[r2SCAN] monoclinic HfO₂ in P2₁/c, S_O–Ti_Hf center, q = +2, 3-fold coordinated O site, host O–Hf bond lengths 2.04–2.14 Å (remark: such values missed their lab check): initial-state O 1s core-level shift ΔE_B with respect to the perfect crystal for the atom at 1.9 Å from the defect centre = 2.68 eV, initial-state ΔE_B(O 1s), defective minus perfect crystal, for a single atom 2.2 Å from the defect centre (lower signed value of 2 site types there) = 0.67 eV, initial-state ΔE_B(O 1s) w.r.t. perfect crystal (one atom at r = 2.2 Å from defect center, higher-valued of 2 site types at this r) = 0.79 eV, initial-state O 1s core-level shift ΔE_B with respect to the perfect crystal for the atom at 2.7 Å from the defect centre = 0.57 eV, initial-state O 1s core-level shift ΔE_B with respect to the perfect crystal for the atom at 2.9 Å from the defect centre = 0.72 eV, initial-state O 1s core-level shift ΔE_B with respect to the perfect crystal for the atom at 3.0 Å from the defect centre = 0.54 eV
[r2SCAN] ordered Hf₀.₅Zr₀.₅O₂ in Pc, Mg_Hf–Sc_Hf center, polar orthorhombic phase, alternating Hf/Zr (001) layers, charge state -1 (remark: such values missed their lab check): initial-state O 1s core-level shift ΔE_B with respect to the perfect crystal for the atom at 1.0 Å from the defect centre = 2.01 eV, initial-state O 1s core-level shift ΔE_B with respect to the perfect crystal for the atom at 1.7 Å from the defect centre = 1.77 eV, initial-state O 1s core-level shift ΔE_B with respect to the perfect crystal for the atom at 2.0 Å from the defect centre = -0.57 eV, initial-state O 1s core-level shift ΔE_B with respect to the perfect crystal for the atom at 2.5 Å from the defect centre = -0.36 eV, initial-state O 1s core-level shift ΔE_B with respect to the perfect crystal for the atom at 2.7 Å from the defect centre = -0.26 eV, initial-state O 1s core-level shift ΔE_B with respect to the perfect crystal for the atom at 2.9 Å from the defect centre = -0.36 eV
[r2SCAN] monoclinic ZrO2 in P21/c, F on O's site next to Ga on Zr's site, charge -2, on the O site with 3 Zr at 2.05 to 2.16 Å (remark: such values missed their lab check): initial-state O 1s core-level shift ΔE_B with respect to the perfect crystal for the atom at 2.3 Å from the defect centre = -0.51 eV, initial-state O 1s core-level shift ΔE_B with respect to the perfect crystal for the atom at 2.4 Å from the defect centre = -0.61 eV, initial-state O 1s core-level shift ΔE_B with respect to the perfect crystal for the atom at 2.5 Å from the defect centre = -0.76 eV, initial-state O 1s core-level shift ΔE_B with respect to the perfect crystal for the atom at 2.9 Å from the defect centre = -0.88 eV, initial-state O 1s core-level shift ΔE_B with respect to the perfect crystal for the atom at 3.0 Å from the defect centre = -0.65 eV, initial-state O 1s core-level binding-energy shift relative to the perfect crystal, averaged over 2 atoms 3.2 Å from the defect center = -0.23 eV